{"compound": "borophosphosilicate glass with three B and two P to 14 Si (modelled as Si28B6P4O75)", "system": "reaction Si-O + H2 → Si-H + H-O of one molecule with one Si-O bond, at one 1.61 Å bond picked as typical, with the attacked Si bonded to 4 O, and the leaving O to 2 Si at an angle of 137° to the bond", "method": "r²SCAN on r²SCAN+rVV10 geometries", "remark": "barely checked against measurements; the glass is a bond-switching model; probably about 0.2 eV too low, to judge by coupled cluster on molecules", "transition-state energy relative to the gas-phase molecule and pristine glass [eV]": 2.80, "activation energy relative to the molecule's lowest-energy state next to the bond [eV]": 2.69}
{"compound": "B1 magnesium oxide", "system": "B-for-Mg substitution paired with a Na-for-Mg substitution (BMg–NaMg), charge 0, Cs symmetry, local vibrational mode: the highest of 4", "method": "r2SCAN", "remark": "its lab check passed, but had no case like this", "harmonic frequency [1/cm]": 1188, "harmonic vibrational frequency with the defect's ¹¹B replaced by ¹⁰B [1/cm]": 1232}